First-principles data

PBEsol predicts that rhombohedral barium titanium oxide has a total energy with respect to the Amm2 structure of -0.33 meV atom⁻¹.
PBEsol predicts that TaW (No. 65) (remark: doubtful: it includes the strain energy of another functional's geometry) has a total energy with respect to the Amm2 structure of 7.12 meV atom⁻¹.
r2SCAN predicts that BaSrZr2O6 (Amm2) (started as Cm) has a total energy with respect to the Amm2 structure of 0.00 meV atom⁻¹.
rigid-ion Morse (force field) predicts that Sr2ZrTiO6 (Amm2) (started as Cm) has a total energy with respect to the Amm2 structure of 0.00 meV atom⁻¹.
PBEsol predicts that ordered PbZr0.5Ti0.5O3 (No. 160) has a total energy with respect to the Amm2 structure of -5.52 meV atom⁻¹.
revPBE predicts that CoFe (No. 65) (remark: doubtful: it includes the strain energy of another functional's geometry) has a total energy with respect to the Amm2 structure of 0.56 meV atom⁻¹.
PBEsol gives cubic perovskite lead zirconium oxide (remark: doubtful: it includes the strain energy of another functional's geometry) a total energy with respect to the Amm2 structure of 21.01 meV atom⁻¹.
PBEsol predicts that Sr2ZrHfO6 (P4mm) has a total energy with respect to the Amm2 structure of -0.31 meV atom⁻¹.
LDA gives Sr2HfTiO6 (Amm2) (started as Cm) (remark: doubtful: it includes the strain energy of another functional's geometry) a total energy with respect to the Amm2 structure of -0.01 meV atom⁻¹.
PBE gives PtCu (No. 221) (remark: doubtful: it includes the strain energy of another functional's geometry) a total energy with respect to the Amm2 structure of -138.2 meV atom⁻¹.